DFT results

| Crystal | Symmetry | System | Method | Remark | Result |
|---|---|---|---|---|---|
| gaseous RhF2Cl | - | name: chlorodifluororhodium | binary-encounter-Bethe (BEB) theory on Hartree-Fock orbitals with an ωB97M-V threshold | not checked against measurements; Hartree-Fock's electronic state may differ from DFT's | total electron-impact ionization cross section at 12 eV 0.0413 Å²; total electron-impact ionization cross section at 15 eV 0.500 Å²; total electron-impact ionization cross section at 20 eV 1.90 Å²; total electron-impact ionization cross section at 30 eV 4.65 Å²; total electron-impact ionization cross section at 50 eV 7.38 Å²; total electron-impact ionization cross section at 70 eV 8.34 Å² |
| Ir(CH$_{2}$CHCH$_{2}$)$_{3}$/purge/Al(N(CH$_{3}$)$_{2}$)3/purge/H$_{2}$/purge sequence for thermal ALD of IrAl on Al/Ir-terminated IrAl(110) | - | doses: 10 Pa for 2 s then 100 Pa for 10 s then 100 Pa for 10 s, with 5 s purges | a mean-field microkinetic model on optB88-vdW//rev-vdW-DF2 (worse than guessing on published processes) | this model missed its lab check; the model has no sink for the precursor's carbon, so any that stays limits growth; no growth of IrAl, with solid AlN favoured; that may be false, as this functional puts deposition too far uphill; not yet steady | net Al growth per cycle (200 °C) 0.36 atoms/nm²; net Ir growth per cycle (200 °C) 0.032 atoms/nm² |
| one Cr atom on free-standing graphene with a divacancy whose 4 rim atoms are replaced by O | - | where it lands | r2SCAN+rVV10 | the spin state depends on the k-mesh | Hirshfeld moment of Cr 4.65 μB; net spin moment 5 μB |
| a-Al$_{2}$O$_{3}$ with an OH site density of 7.2 sites/nm² | - | reaction Mo(CO)6 → Mo(CO)5* + CO at a full inhibitor layer of butyltrihydroxysilane (bound by Si(nBu)(OH)3 + OH* → SiC4H11O3* + H2O; 3.6 per nm²), less one molecule per cell,, supercell area of 1.11 nm² | rev-vdW-DF2//r2SCAN+rVV10 | not checked against measurements; one patch of a glass that a learned potential made; the slab has a lower form | transition-state energy (relative to the separated reactants) 1.88 eV; activation barrier (from the adsorbed state) 2.47 eV; reaction energy (from the separated reactants to the adsorbed products) 1.86 eV; reaction energy (from the separated reactants to the separated products) 1.24 eV |
| a-Al$_{2}$O$_{3}$/a-InGaZn$_{4}$O$_{7}$ stack | - | O atom (bonded to 3 Al at 1.82 to 1.96 Å; 4.5 Å from the defect's centre; 5.3 Å into the amorphous Al2O3 from the interface) at an O vacancy (charge 0; 5.1 Å into the amorphous Al2O3 from the interface) in a stack | HSE06 ΔSCF | atoms' shifts narrowly missed their lab check; one small model of the interface; includes this model's interface dipole | core-level O 1s binding-energy shift (relative to the mean line inside the amorphous InGaZn4O7 without the defect) 0.44 eV |
| indium(III) phosphide | - | phosphorus–indium divacancy (V$_\text{P}$–V$_\text{In}$), ground-state configuration in each charge state | DFT-HSE06 | - | relaxation volume (charge -2, Fermi level at the valence band top) -29.7 Å³; relaxation volume (charge -2, Fermi level at the conduction band bottom) -58.1 Å³; slope of the formation energy with tensile biaxial strain in the (001) plane (charge -2, Fermi level at the valence band top, minimum over orientations) 94 meV/%; slope of the formation energy with tensile biaxial strain in the (001) plane (charge -2, Fermi level at the valence band top, maximum over orientations) 170 meV/%; slope of the formation energy with tensile strain under uniaxial stress along [110] (charge -2, Fermi level at the valence band top, minimum over orientations) 42 meV/%; slope of the formation energy with tensile strain under uniaxial stress along [110] (charge -2, Fermi level at the valence band top, maximum over orientations) 127 meV/% |
| one H substituting for O in amorphous In-Ga-Zn oxide (In:Ga:Zn = 1:3:2) | - | - | DFT-r2SCAN | a learned potential made the glass; not checked against measurements | standard deviation over sites of the lowest single-hop barrier (charge +1, from H on metal to a hydroxyl) 0.20 eV; standard deviation over sites of the lowest single-hop barrier (charge +1, H moves among the metals) 0.80 eV |
| a-In–Ga–Zn–O with cation ratio In:Ga:Zn = 1:1:2 | - | Zn atom (bonded to 5 O at 1.96 to 2.32 Å), non-defective cell, melt-quench realization 4 | HSE06 on r2SCAN geometries | such values missed their lab check; a learned potential made the glass | quadrupole coupling C_Q of ⁶⁷Zn -8.3 MHz |
| electron-induced loss of a singly charged fluorine cation from gas-phase SiHF$_{3}$ leaving neutral SiHF$_{2}$ and 2 free electrons | - | - | CCSD(T)//ωB97X-D3(BJ) | not checked against measurements | thermochemical threshold energy at 0 K 24.39 eV |
| 2×1-reconstructed Ge(100) with each dimer atom terminated by one H | - | reaction Ge-H* + MoO2Cl2 → Ge-Cl* + MoHO2Cl (ligand's swap with surface hydrogen), surface supercell of 1.28 nm² | HSE06-D3(BJ)//r2SCAN+rVV10 with a ωB97M-V cluster correction | not checked against measurements | adsorption energy before reaction (negative if bound) -0.63 eV; reaction energy (from the separated reactants to the separated products) 0.47 eV; reaction energy (from the separated reactants to the adsorbed products, before desorption) -0.15 eV; desorption energy of the gaseous product 0.62 eV |
| dried amorphous SiO2, with strained, exposed Si and 1.4 free OH per nm² | - | C atom (bonded to 3 H and Si; one of 3 alike) of intact adsorbed SiMe3(OMe), coverage 0.69 per nm² | HSE06 ΔSCF on r2SCAN+rVV10 geometries | not checked against measurements; one small patch, and a learned potential made the glass; the surface is metastable, as it has a lower form | core-level C 1s binding-energy shift (relative to C bonded to 3 H and Si in gaseous SiMe3(OMe)) 0.91 eV |
| bulk SiGe (F-43m) in which 0.926% of the silicon sites are occupied by aluminum (impurity density 2.2×10²⁰ cm⁻³) | - | ordered alloy, neutral dopants in a periodic supercell, undoped r2SCAN lattice parameters, without SOC | TASK on r2SCAN geometries | the same calculation in HSE06 missed its lab check | optical effective mass (undoped host with as many holes in rigid bands) 0.264 m_e; unscreened plasma energy (undoped host with as many holes in rigid bands) 1.07 eV |
| amorphous InGaZnO$_{4}$ generated with a cooling rate of 3 K/ps | - | Zn atom (bonded to 5 O at 1.93 to 2.22 Å), non-defective cell, melt-quench realization 3 | DFT-r2SCAN | such values missed their lab check; a learned potential made the glass | quadrupole coupling C_Q of ⁶⁷Zn -25.6 MHz; field-gradient asymmetry η 0.27 |
| ruthenium monosilicide | Pm$\bar{3}$m | freestanding 0.56-nm-diameter nanowire oriented along the [111] direction, 10 atoms per unit cell, composition Ru$_{5}$Si$_{5}$ | DFT-r2SCAN | magnetic here, unlike the bulk, perhaps spuriously | largest atomic magnetic moment 0.33 μB; lowest atomic magnetic moment (negative if opposed to the largest) -0.02 μB; net sum of the atomic magnetic moments (per 10-atom cell) 1.14 μB |
| gas-phase reaction SiMe2(NMe2)2 + HF → SiMeF(NMe2)2 + CH4 | - | - | PBE0-D3(BJ) | not checked against measurements; the barrier from the reactants' complex may be much higher | activation enthalpy at 298 K (one step, from separated reactants) 128.5 kJ/mol; activation entropy at 298 K and 1 bar (one step, from separated reactants) -157 J/(mol K) |
| the gas-phase reaction Fe(vtms)(CO)4 → Fe(CO)4 + SiMe3(vinyl) | - | vtms: vinyltrimethylsilane | CCSD(T)//PBE0-D3(BJ) | a ground state's spin is unsure; a large T1 diagnostic | bond dissociation enthalpy at 298 K 167.4 kJ/mol |